Computed values

reaction 1/2 [Cu(Me-amd)]2(g) + 3/2 N2O(g) → Cu(s) + CH3NC(CH3)NCO(g) + H2(g) + 3/2 N2(g) + 1/2 H2O(g), Me-amd: N,N'-dimethylacetamidinate
functional: optB88-vdW//rev-vdW-DF2
remark: this method missed its lab check, putting depositions too far uphill
electronic reaction energy: -2.83 eV
reaction free energy with each gas at 1 bar (200 °C): -4.61 eV
reaction free energy with each gas at 1 bar (300 °C): -4.92 eV
reaction free energy with each gas at 1 bar (400 °C): -5.23 eV

reaction Ir(hfac)(CO)2(g) + 5/2 O3(g) → Ir(s) + CF3CHO(g) + 3/2 CF2O(g) + 1/2 CO2(g) + 3 CO(g) + 5/2 O2(g), hfac: hexafluoroacetylacetonate
functional: optB88-vdW//rev-vdW-DF2
remark: this method missed its lab check, putting depositions too far uphill
electronic reaction energy: -5.45 eV
reaction free energy with each gas at 1 bar (200 °C): -9.56 eV
reaction free energy with each gas at 1 bar (300 °C): -10.36 eV
reaction free energy with each gas at 1 bar (400 °C): -11.15 eV

the reaction Zr(N(CH3)2)3Cp(g) + 5/2 [AlCl3]2(g) + 15/2 H2(g) → ZrAl3(s) + 2 AlHCl2(g) + 3 CH3NCH2(g) + 5/2 C2H4(g) + 11 HCl(g)
functional: RPBE//rev-vdW-DF2
remark: this method missed its lab check, putting depositions too far uphill
electronic reaction energy: 16.18 eV
reaction free energy with each gas at 1 bar (200 °C): 9.94 eV
reaction free energy with each gas at 1 bar (300 °C): 8.71 eV
reaction free energy with each gas at 1 bar (400 °C): 7.49 eV

reaction 1/2 [ScI3]2(g) + 7/2 Si2Cl6(g) → ScSi(s) + 3 SiCl4(g) + 3 SiCl3I(g)
functional: r2SCAN+rVV10//rev-vdW-DF2
remark: this method missed its lab check, putting depositions too far uphill
electronic reaction energy: 1.15 eV
reaction free energy with each gas at 1 bar (200 °C): -0.07 eV
reaction free energy with each gas at 1 bar (300 °C): -0.30 eV
reaction free energy with each gas at 1 bar (400 °C): -0.51 eV

reaction 1/2 [Cu(Me-amd)]2(g) + 7/6 [AlCl3]2(g) + 7/2 H2(g) → CuAl2(s) + 1/3 AlH2(Me-amd)(g) + 2/3 CH3CHNCH3(g) + 2/3 HCN(g) + 7 HCl(g), Me-amd: N,N'-dimethylacetamidinate
functional: optB88-vdW//rev-vdW-DF2
remark: this method missed its lab check, putting depositions too far uphill
electronic reaction energy: 9.17 eV
reaction free energy with each gas at 1 bar (200 °C): 6.28 eV
reaction free energy with each gas at 1 bar (300 °C): 5.72 eV
reaction free energy with each gas at 1 bar (400 °C): 5.17 eV

the reaction Pt(MeCp)(CH3)3(g) + 13 O2(g) → Pt(s) + 9 CO2(g) + 8 H2O(g)
functional: RPBE//rev-vdW-DF2
remark: this method missed its lab check, putting depositions too far uphill
electronic reaction energy: -53.95 eV
reaction free energy with each gas at 1 bar (200 °C): -55.12 eV
reaction free energy with each gas at 1 bar (300 °C): -55.43 eV
reaction free energy with each gas at 1 bar (400 °C): -55.75 eV

reaction Ti(N(CH3)2)4(g) + 2 SiH3Cl(g) → TiSi2(s) + 2 HN(CH3)2(g) + 2 CH3NCH2(g) + 2 H2(g) + 2 HCl(g)
functional: r2SCAN+rVV10//rev-vdW-DF2
remark: this method missed its lab check, putting depositions too far uphill
electronic reaction energy: 4.07 eV
reaction free energy with each gas at 1 bar (200 °C): 0.75 eV
reaction free energy with each gas at 1 bar (300 °C): 0.10 eV
reaction free energy with each gas at 1 bar (400 °C): -0.54 eV

reaction 5 MoH2Cp2(g) + 6 SiH2I2(g) → Mo5Si3(s) + 10 CpH(g) + 3 SiI4(g) + 6 H2(g)
functional: rev-vdW-DF2
remark: this method missed its lab check, putting depositions too far uphill
electronic reaction energy: -2.59 eV
reaction free energy with each gas at 1 bar (200 °C): -7.63 eV
reaction free energy with each gas at 1 bar (300 °C): -8.72 eV
reaction free energy with each gas at 1 bar (400 °C): -9.78 eV

reaction 1/2 [RuF5]2(g) + 6 Al(CH3)3(g) → RuAl(s) + 5 Al(CH3)2F(g) + 8 CH3(g)
functional: rev-vdW-DF2
remark: this method missed its lab check, putting depositions too far uphill
electronic reaction energy: 2.41 eV
reaction free energy with each gas at 1 bar (200 °C): -2.68 eV
reaction free energy with each gas at 1 bar (300 °C): -3.60 eV
reaction free energy with each gas at 1 bar (400 °C): -4.51 eV

reaction Co(iPr-amd)2(g) + 2 BH3(g) → Co(s) + 2 BH2N(C(CH3)(NCH(CH3)2))(CH(CH3)2)(g) + H2(g), iPr-amd: N,N'-diisopropylacetamidinate
functional: rev-vdW-DF2
remark: this method missed its lab check, putting depositions too far uphill
electronic reaction energy: -4.85 eV
reaction free energy with each gas at 1 bar (200 °C): -4.80 eV
reaction free energy with each gas at 1 bar (300 °C): -4.80 eV
reaction free energy with each gas at 1 bar (400 °C): -4.80 eV

reaction MoCp2Cl2(g) + 2 AlH3(N(CH3)3)(g) → Mo(s) + 2 AlCl(g) + 2 N(CH3)3(g) + 5/2 CH2CHCCH(g) + 3 H2(g)
functional: RPBE//rev-vdW-DF2
remark: this method missed its lab check, putting depositions too far uphill
electronic reaction energy: 5.51 eV
reaction free energy with each gas at 1 bar (200 °C): 0.04 eV
reaction free energy with each gas at 1 bar (300 °C): -1.00 eV
reaction free energy with each gas at 1 bar (400 °C): -2.04 eV

reaction 5 Ti(N(CH3)2)4(g) + 3/2 Si3H8(g) → Ti5Si3(s) + 20 CH3NCH2(g) + 13 H2(g) + 3/2 SiH4(g)
functional: rev-vdW-DF2
remark: this method missed its lab check, putting depositions too far uphill
electronic reaction energy: 26.05 eV
reaction free energy with each gas at 1 bar (200 °C): 4.37 eV
reaction free energy with each gas at 1 bar (300 °C): 0.59 eV
reaction free energy with each gas at 1 bar (400 °C): -3.22 eV

reaction Ni(CH2CHCH2)Cp(g) + 3 CH3CH2OH(g) → Ni(s) + 8/3 CH3CHCH2(g) + 3 CH3CHO(g)
functional: optB88-vdW//rev-vdW-DF2
remark: this method missed its lab check, putting depositions too far uphill
electronic reaction energy: 0.19 eV
reaction free energy with each gas at 1 bar (200 °C): -1.67 eV
reaction free energy with each gas at 1 bar (300 °C): -2.00 eV
reaction free energy with each gas at 1 bar (400 °C): -2.33 eV

HfF4(g) + 2 Si2H6(g) → HfSi2(s) + 2 SiF2(g) + 6 H2(g)
functional: optB88-vdW//rev-vdW-DF2
remark: this method missed its lab check, putting depositions too far uphill
electronic reaction energy: 2.25 eV
reaction free energy with each gas at 1 bar (200 °C): -0.65 eV
reaction free energy with each gas at 1 bar (300 °C): -1.20 eV
reaction free energy with each gas at 1 bar (400 °C): -1.75 eV

reaction 3 HfBr4(g) + 9/2 (CH3)2NNH2(g) → Hf3N4(s) + 9/2 CH3NCH2(g) + 12 HBr(g) + 1/2 NH3(g)
functional: rev-vdW-DF2
remark: this method missed its lab check, putting depositions too far uphill
electronic reaction energy: 6.64 eV
reaction free energy with each gas at 1 bar (200 °C): -1.19 eV
reaction free energy with each gas at 1 bar (300 °C): -2.45 eV
reaction free energy with each gas at 1 bar (400 °C): -3.71 eV

overall reaction ZrF4 (g) + 4SiHCl3 (g) + 4H2 (g) → ZrSi2 (s) + 2SiF2 (g) + 12HCl (g)
functional: r2SCAN+rVV10//rev-vdW-DF2
remark: this method missed its lab check, putting depositions too far uphill
electronic reaction energy: 12.62 eV
reaction free energy with each gas at 1 bar (200 °C): 9.05 eV
reaction free energy with each gas at 1 bar (300 °C): 8.33 eV
reaction free energy with each gas at 1 bar (400 °C): 7.62 eV

reaction 13/3 ScSi(s) + ScCp2Cl(g) → 1/3 ScCl3(s) + 5 ScH2(s) + 13/3 SiC(s) + 17/3 C(s)
functional: RPBE//rev-vdW-DF2
remark: this method missed its lab check, putting depositions too far uphill
electronic reaction energy: -1.41 eV
reaction free energy with each gas at 1 bar (200 °C): -0.53 eV
reaction free energy with each gas at 1 bar (300 °C): -0.17 eV
reaction free energy with each gas at 1 bar (400 °C): 0.20 eV

MoBr4(g) + 6 Si2Cl6(g) → MoSi2(s) + 4 SiBrCl3(g) + 6 SiCl4(g)
functional: RPBE//rev-vdW-DF2
remark: this method missed its lab check, putting depositions too far uphill
electronic reaction energy: -3.64 eV
reaction free energy with each gas at 1 bar (200 °C): -5.23 eV
reaction free energy with each gas at 1 bar (300 °C): -5.51 eV
reaction free energy with each gas at 1 bar (400 °C): -5.79 eV

reaction 2 Ni(iPr-dad)2(g) + 3/2 [AlCl3]2(g) → Ni2Al3(s) + 8 CH3CCH(g) + 8 HCN(g) + 15/2 H2(g) + 9 HCl(g), iPr-dad: 1,4-diisopropyl-1,4-diazabutadiene
functional: RPBE//rev-vdW-DF2
remark: this method missed its lab check, putting depositions too far uphill
electronic reaction energy: 33.41 eV
reaction free energy with each gas at 1 bar (200 °C): 7.97 eV
reaction free energy with each gas at 1 bar (300 °C): 3.51 eV
reaction free energy with each gas at 1 bar (400 °C): -0.97 eV

the reaction Ni(CO)4(g) + Al(CH3)3(g) → NiAl(s) + 4 CO(g) + 3 CH3(g)
functional: RPBE//rev-vdW-DF2
remark: this method missed its lab check, putting depositions too far uphill
electronic reaction energy: 6.39 eV
reaction free energy with each gas at 1 bar (200 °C): 2.75 eV
reaction free energy with each gas at 1 bar (300 °C): 2.09 eV
reaction free energy with each gas at 1 bar (400 °C): 1.43 eV

reaction W((CH3)3CN)2(N(CH3)2)2(g) → W(s) + 2 CH3C(CH2)CH3(g) + 4 HCN(g) + 5 H2(g)
functional: RPBE//rev-vdW-DF2
remark: this method missed its lab check, putting depositions too far uphill
electronic reaction energy: 7.55 eV
reaction free energy with each gas at 1 bar (200 °C): -0.81 eV
reaction free energy with each gas at 1 bar (300 °C): -2.25 eV
reaction free energy with each gas at 1 bar (400 °C): -3.69 eV

the reaction Mo(C6H6)2(g) + 13 NH3(g) → MoN(s) + 12 HCN(g) + 39/2 H2(g)
functional: optB88-vdW//rev-vdW-DF2
remark: this method missed its lab check, putting depositions too far uphill
electronic reaction energy: 22.66 eV
reaction free energy with each gas at 1 bar (200 °C): 6.90 eV
reaction free energy with each gas at 1 bar (300 °C): 4.55 eV
reaction free energy with each gas at 1 bar (400 °C): 2.15 eV

the reaction 2 Cu(s) + Cu(P(CH3)3)Cp(g) → Cu3P(s) + 9/2 C(s) + 7/2 CH4(g)
functional: optB88-vdW//rev-vdW-DF2
remark: this method missed its lab check, putting depositions too far uphill
electronic reaction energy: -3.53 eV
reaction free energy with each gas at 1 bar (200 °C): -5.01 eV
reaction free energy with each gas at 1 bar (300 °C): -5.29 eV
reaction free energy with each gas at 1 bar (400 °C): -5.56 eV

reaction Ru(hfac)2(CO)2(g) + CH3CH2OH(g) → Ru(s) + 2 Hhfac(g) + CH3CHO(g) + 2 CO(g), Hhfac: hexafluoroacetylacetone (enol), hfac: hexafluoroacetylacetonate
functional: r2SCAN+rVV10//rev-vdW-DF2
remark: this method missed its lab check, putting depositions too far uphill
electronic reaction energy: 3.27 eV
reaction free energy with each gas at 1 bar (200 °C): 0.50 eV
reaction free energy with each gas at 1 bar (300 °C): -0.02 eV
reaction free energy with each gas at 1 bar (400 °C): -0.53 eV